Computed values

- TaCoRh (P6₃/mmc): DFT (r2SCAN) bulk modulus 251 GPa